MFM capacitor at V = 0 (film: Pca21 Hf₀.₅Zr₀.₅O₂ (001), both electrodes: RuO₂ (100) with O termination), 8 cation planes thick, ordered alloy, rutile RuO2 strained to fit the film, abrupt single-domain model, polarization counted from cubic fluorite, with 1/2 N added for each outermost cation at its top interface by r2SCAN+rVV10 (remark: not checked against measurements; an energy is sensitive to spin) -> ΔE (Pup state minus P_down state) -0.59 J/m^2